Computed values

[r²SCAN] β-chromic phosphate (space group Cmcm): B_0 = 134 GPa
[r²SCAN] La₃Sn₂ intermetallic (space group P4/mbm): average volume per atom = 34 A^3/atom
[r²SCAN] Zr₂Ta₄Ni₆Al intermetallic (space group R-3m): B_0 = 196 GPa
[r²SCAN] zirconium iron antimonide (Zr₃FeSb₃) (space group Cmc2₁): largest atomic magnetic moment = 2.35 μB, magnetisation μ_0M = 0.00 T, magnitude of the spin polarisation P at the Fermi energy = 0.00 %, energy of the lowest non-ferromagnetic order relative to the ferromagnetic state = -32 meV per magnetic atom
[HSE] zirconium(IV) selenide (space group P6₃/mmc): average volume per atom = 27 A^3/atom
[HSE] InAs₃O₆ (space group P-1): E_f = -1.2 eV atom⁻¹
[r²SCAN] rhodium bismuth telluride (Rh₃Bi₂Te) (space group Cmcm): net magnetization = 0.0 μ_B/atom
[HSE] K₃SeF (space group Pnma): theoretical minimum direct band gap = 3.23 eV, bandgap calculated with spin–orbit coupling (SOC) = 3.12 eV, crystal density = 2.60 g/cm^3, energy relative to the most stable decomposition products = 16 meV/atom